{"compound": "Nb2Co2GaBi", "space_group": "I-42d", "method": "r2SCAN", "a-axis length [Å]": 5.888, "unit cell dimension c [Å]": 11.72}
{"compound": "Au1 Nb1 S3", "space_group": "P2₁/m", "system": "tin replacing niobium, on 1 of 6 sublattice sites", "method": "r²SCAN+D3(BJ)", "a-axis length [Å]": 7.476, "cell parameter along the b axis [Å]": 3.302, "unit cell dimension c [Å]": 9.186, "average distance from the dopant site to its 7 nearest neighbors [Å]": 2.621, "ΔV_atom/V_atom [%]": 1.254}
{"compound": "Ag3 K1 Se4 Zr1", "space_group": "P-43m", "method": "r2SCAN", "a-axis length [Å]": 6.487, "volumetric mass density [g/cm^3]": 4.682, "average nearest-neighbor distance ⟨d_NN⟩ [Å]": 2.660, "mean interatomic distance between selenium and its 5 nearest neighbouring atoms [Å]": 2.761}
{"compound": "C1 Ge3 Te4 Y8", "space_group": "R-3m", "system": "antimony replacing germanium, on 1 of 6 sublattice sites", "method": "r2SCAN", "a-axis length [Å]": 8.363, "unit cell dimension c [Å]": 21.18, "average distance from the dopant site to its 6 nearest neighbors [Å]": 2.982, "ΔV_atom/V_atom [%]": 0.917}
{"compound": "As2 Ge2 Te5", "space_group": "P-3m1", "system": "niobium replacing arsenic, on 1 of 8 sublattice sites", "method": "r²SCAN+rVV10", "a-axis length [Å]": 4.121, "unit cell dimension c [Å]": 16.82, "average distance from the dopant site to its 6 nearest neighbors [Å]": 2.849, "ΔV_atom/V_atom [%]": 0.027}
{"compound": "Fe2P-type Pd₂Ge", "system": "silver replacing palladium (11-fold site), with 16.7% silver", "method": "r2SCAN", "a-axis length [Å]": 6.842, "unit cell dimension c [Å]": 3.400, "average distance from the dopant site to its 11 nearest neighbors [Å]": 2.824, "ΔV_atom/V_atom [%]": 2.111}
{"compound": "N1 O1 Zr6", "space_group": "R32", "method": "r2SCAN", "a-axis length [Å]": 5.656, "unit cell dimension c [Å]": 31.41}
{"compound": "IrAu2Zn5", "space_group": "I4/mmm", "method": "r2SCAN", "a-axis length [Å]": 4.017, "unit cell dimension c [Å]": 14.53, "volumetric mass density [g/cm^3]": 12.94, "average nearest-neighbor distance ⟨d_NN⟩ [Å]": 2.668, "minimum interatomic distance [Å]": 2.642}
{"compound": "Y6Al2O", "space_group": "Fm-3m", "method": "r2SCAN", "a-axis length [Å]": 9.565, "volumetric mass density [g/cm^3]": 4.580, "average nearest-neighbor distance ⟨d_NN⟩ [Å]": 2.589, "minimum interatomic distance [Å]": 2.362}
{"compound": "Cs2LaLuS4", "space_group": "P-3m1", "method": "r2SCAN", "a-axis length [Å]": 4.164, "unit cell dimension c [Å]": 16.14}
{"compound": "C1 N1 Nb1 W1", "space_group": "Cm", "method": "r2SCAN", "a-axis length [Å]": 7.642, "cell parameter along the b axis [Å]": 2.941, "unit cell dimension c [Å]": 7.655}
{"compound": "Mo3 S2 Se4", "space_group": "Cm", "method": "r²SCAN+D3(BJ)", "a-axis length [Å]": 12.90, "cell parameter along the b axis [Å]": 3.259, "unit cell dimension c [Å]": 9.877, "volumetric mass density [g/cm^3]": 6.299, "average nearest-neighbor distance ⟨d_NN⟩ [Å]": 2.456, "angle between the a and c axes of the conventional cell [degrees]": 122.0}
{"compound": "nickel tungsten oxide (NiWO₄)", "space_group": "P2/c", "system": "arsenic replacing tungsten, with 12.5% arsenic", "method": "r2SCAN", "remark": "not the ground state", "a-axis length [Å]": 4.551, "cell parameter along the b axis [Å]": 5.618, "unit cell dimension c [Å]": 4.884, "average distance from the dopant site to its 6 nearest neighbors [Å]": 1.870, "ΔV_atom/V_atom [%]": -1.817}
{"compound": "Ti2AlN", "space_group": "R3m", "system": "V substituting for Ti (site 2 of 2), 1 in 14", "method": "r2SCAN", "a-axis length [Å]": 2.955, "unit cell dimension c [Å]": 20.54, "average distance from the dopant site to its 3 nearest neighbors [Å]": 2.053, "ΔV_atom/V_atom [%]": -1.020}
{"compound": "As3 Ga5 Se3", "space_group": "Pmm2", "system": "tin replacing gallium (next to 3 As and 1 Se), on 1 of 30 sublattice sites", "method": "r2SCAN", "a-axis length [Å]": 3.976, "cell parameter along the b axis [Å]": 11.89, "unit cell dimension c [Å]": 5.672, "average distance from the dopant site to its 4 nearest neighbors [Å]": 2.608, "ΔV_atom/V_atom [%]": 1.360}
{"compound": "TaNb2MoCo8", "space_group": "P3m1", "system": "Ir substituting for Co (site 2 of 4), 1 in 24", "method": "PBEsol", "a-axis length [Å]": 4.691, "unit cell dimension c [Å]": 7.692, "average distance from the dopant site to its 6 nearest neighbors [Å]": 2.430, "ΔV_atom/V_atom [%]": 1.172}
{"compound": "Bi1 Sb3 Se4 Te2", "system": "free-standing 2D crystal", "method": "r2SCAN", "a-axis length [Å]": 4.136, "cell parameter along the b axis [Å]": 7.238, "thickness between the outermost atoms [Å]": 7.303}
{"compound": "As3 In5 N2", "space_group": "Imm2", "system": "phosphorus replacing arsenic (site 1 of 2), on 1 of 9 sublattice sites", "method": "r2SCAN", "a-axis length [Å]": 3.966, "cell parameter along the b axis [Å]": 20.38, "unit cell dimension c [Å]": 5.506, "average distance from the dopant site to its 4 nearest neighbors [Å]": 2.539, "ΔV_atom/V_atom [%]": -0.650}
{"compound": "Pt3 Sn2", "space_group": "Cmcm", "system": "cadmium replacing tin (7-fold site), on 1 of 12 sublattice sites", "method": "r2SCAN", "a-axis length [Å]": 3.817, "cell parameter along the b axis [Å]": 12.55, "unit cell dimension c [Å]": 7.876, "average distance from the dopant site to its 7 nearest neighbors [Å]": 2.756, "ΔV_atom/V_atom [%]": -0.207}
{"compound": "hexagonal Ge₂Bi₂Te₅", "space_group": "P-3m1", "method": "r²SCAN+rVV10", "a-axis length [Å]": 4.301, "unit cell dimension c [Å]": 17.47, "lab value": "a = 4.286, c = 17.35 Å (trigonal)"}
{"compound": "alpha-cristobalite GeO2", "space_group": "P41212", "system": "Ga substituting for Ge, 1 in 8", "method": "r2SCAN", "a-axis length [Å]": 5.029, "unit cell dimension c [Å]": 7.096, "average distance from the dopant site to its 4 nearest neighbors [Å]": 1.826, "ΔV_atom/V_atom [%]": 1.604}
{"compound": "Ba1 La2 Mg1 O5", "space_group": "Immm", "system": "cesium replacing barium, on 1 of 5 sublattice sites", "method": "r2SCAN", "a-axis length [Å]": 3.917, "cell parameter along the b axis [Å]": 6.093, "unit cell dimension c [Å]": 11.86, "average distance from the dopant site to its 10 nearest neighbors [Å]": 3.141, "ΔV_atom/V_atom [%]": 0.970}
{"compound": "Mn1 O6 Y2 Zn1", "space_group": "C2/m", "system": "antimony replacing manganese, on 1 of 4 sublattice sites", "method": "HSE06", "a-axis length [Å]": 9.516, "cell parameter along the b axis [Å]": 5.360, "unit cell dimension c [Å]": 5.358, "average distance from the dopant site to its 6 nearest neighbors [Å]": 1.961, "ΔV_atom/V_atom [%]": 3.977}
{"compound": "Mo1 Sb4 V1", "space_group": "Cm", "system": "tungsten replacing molybdenum, on 1 of 6 sublattice sites", "method": "r2SCAN", "a-axis length [Å]": 10.05, "cell parameter along the b axis [Å]": 3.628, "unit cell dimension c [Å]": 8.102, "average distance from the dopant site to its 9 nearest neighbors [Å]": 2.872, "ΔV_atom/V_atom [%]": -0.024}